First-principles data

Q: What does r²SCAN+rVV10 give for a bilayer of H-MoSeTe (Te-Mo-Se from the bottom) on H-MoSeTe (Se-Mo-Te from the bottom) with its upper layer shifted 5/6 of the cell's long diagonal from AbA AcA stacking (sites lettered from the bottom, anions in capitals, AbA BaB is at 1/3) (remark: not checked against measurements)?
A: The stacking energy relative to AbA BaB is 61.48 meV per unit cell and the interlayer distance between facing atomic planes is 4.042 Å.